First-principles data

- WPI, freestanding sheet, keeping the WPBr lattice: PBE (remark: without LO-TO splitting) highest optical phonon frequency at Γ 286 cm⁻¹
- AuAg3Sn4 (space group No. 10): PET-OMAD-S (machine-learned potential) (remark: without LO-TO splitting) highest optical phonon frequency at Γ 190 cm⁻¹